DFT results

Calculations on Cs2MnGaS4 (space group Fddd) with r²SCAN+rVV10 yield an energy above hull of 68 meV/atom, a cohesive energy of 3.73 eV/atom and a density of 3.54 g/cm³.
Calculations on Hf6MoAl (space group #139) with r2SCAN meta-GGA yield a field gradient Vzz (Mo) of -0.82 ×10²¹ V/m², a field gradient's asymmetry (Mo) of 0.00, a quadrupole coupling size (Mo) of 0.436 MHz, a highest NQR line (Mo) of 0.131 MHz and a field gradient Vzz (Al) of 0.01 ×10²¹ V/m².
Calculations on SrMg2Ti2O7 (space group #44) with r2SCAN meta-GGA yield an electron mass (along a) of 0.86 m_e, an electron mass (along c) of 9.4 m_e and an electron mass (along b) of 17 m_e.
Calculations on Ag2Bi2O2SeS (space group #99) with r2SCAN meta-GGA yield a hole mass (in the ab plane) of 0.50 m_e and a hole mass (along c) of 1.1 m_e.
Calculations on TaFe3B2 (space group #191) with r2SCAN meta-GGA yield a width of hyperbolic range of 0.00 eV and a mean interband ε2 from 800 to 2500 nm of 58.
Calculations on CaAu4ZnGa2 (space group #166) with r2SCAN meta-GGA yield a bulk modulus of 78 GPa.
Calculations on La2MgAu3Ge4 (space group #115) with r2SCAN meta-GGA yield an electrons per atom (filled shells, La 5d) of 2.1, a band centre from the Fermi level (filled shells, La 5d) of -2.80 eV, an electrons per atom (filled shells, La 4f) of 0.2, a band centre from the Fermi level (filled shells, La 4f) of -1.82 eV, an electrons per atom (filled shells, Au 5d) of 9.5 and a band centre from the Fermi level (filled shells, Au 5d) of -5.51 eV.
Calculations on CuSb2F12 (space group #2) with r²SCAN+rVV10 shifted to the HSE06 gap yield a refractive index at long wavelengths of 1.47, an electronic permittivity of 2.15, a refractive index at 589 nm of 1.47, a birefringence at long wavelengths of 0.019, a birefringence at 589 nm of 0.021 and a Abbe number of 88.
With HSE06 hybrid DFT, we obtain for C9H11NOS (space group #2) a calculated band gap of 3.9 eV.
With r²SCAN+rVV10, we obtain for SrTeS3 (space group #19) a mean Bader charge (Sr) of 1.57 e, a mean Bader charge (Te) of 1.22 e and a mean Bader charge (S) of -0.93 e.
Calculations on CsSn2VBr8 (space group #2) with r²SCAN+U+rVV10 yield an effective density of valence states at 300 K of 9e+19 per cm³, a distance to the next valence band of its spin of 0.03 eV and a distance to the valence top of the other spin of 0.05 eV.
Calculations on FeCoIrGa (space group #216) with r2SCAN meta-GGA yield a nearest neighbours (Co–Ga) of 2.55 Å, a nearest neighbours (Fe–Co) of 2.55 Å and a nearest neighbours (Fe–Ir) of 2.55 Å.
With r2SCAN meta-GGA, we obtain for Mg2Rh5B2P (space group #127) (remark: metallic, and in good metals electrons carry most of the heat) a bulk over shear modulus of 2.80, a longitudinal sound speed of 6.14 km/s, a transverse sound speed of 3.02 km/s, a mean sound speed of 3.39 km/s, a Debye temperature of 437 K and a minimum lattice thermal conductivity of 1.3 W/(m K).
With r2SCAN meta-GGA, we obtain for Sc3Rh2PdSn3 (space group #189) a colour CIELAB (L*) of 76, a colour CIELAB (a*) of 1, a colour CIELAB (b*) of 2 and a colour CIELAB (C*) of 2.
With r2SCAN meta-GGA, we obtain for Ra2Fe2OSe2F2 (space group #139) a quadrupole coupling size (O) of 3.36 MHz, a highest NQR line (O) of 1.01 MHz, a field gradient Vzz (Se) of -3.13 ×10²¹ V/m², a field gradient's asymmetry (Se) of 0.00, a field gradient Vzz (F) of 1.26 ×10²¹ V/m² and a field gradient's asymmetry (F) of 0.00.
With r2SCAN meta-GGA, we obtain for Fe3NiSi4 (space group #146) a bulk modulus of 226 GPa.